r2SCAN gives Zr2CrZn (space group P4/mmm) a Curie transition temperature of 407 K, a molecular-field ordering temperature of 652 K, a paramagnetic Curie temperature θp of 652 K and an energy span of the magnon dispersion of 365 meV.
r2SCAN+rVV10 gives NbP(001) [I41md] deposited on Ag3PSe4(010) [Pmn21] an interface dipole of -0.43 eV.
r2SCAN+rVV10 with HSE06 band edges predicts that AgInS2(101) [I-42d] on ZnGeAs2(101) [I-42d], fit 2 (remark: this method missed its lab check) has an Ev(film) - Ev(substrate) of -0.61 eV and an Ec(film) - Ec(substrate) of -0.17 eV.
r2SCAN with spin–orbit coupling predicts that Mn2As3 (space group C2/m) has an anisotropy field of 0.31 T, a magnetic hardness parameter κ of 0.45 and a theoretical (BH)_max of 118 kJ/m³.
r2SCAN predicts that Fe5Ni2Ir (space group I4/mmm) has a magnitude of the Ir quadrupole coupling constant of 74.4 MHz and a highest nuclear quadrupole resonance frequency of iridium of 37.2 MHz.
r2SCAN with HSE06 band edges predicts that a native O interstitial (O_i) in zinc gallate spinel has a (1-/2-) defect level below the bottom of the conduction band of 0.11 eV.
r2SCAN with spin–orbit coupling gives CsCrH3 (space group P63/mmc) a magnetic anisotropy constant K of 0.47 MJ/m³ and a magnetic anisotropy energy (MAE) of 0.27 meV per magnetic atom.
r2SCAN with spin–orbit coupling gives Au2MnGe (space group Pmma) a magnetic anisotropy constant K of 0.38 MJ/m³ and a magnetic anisotropy energy (MAE) of 0.17 meV per magnetic atom.